Computed values

Q: What does DFT (PBEsol) give for As in an interstitial position in β-Si3N4 (P63/m) (net charge: +2, unpaired electrons: 1) (remark: rough, as an atom is too loosely held to be harmonic)?
A: The radial force constant k_r between As and each of its 6 nearest N neighbours is -1.0 eV/Å².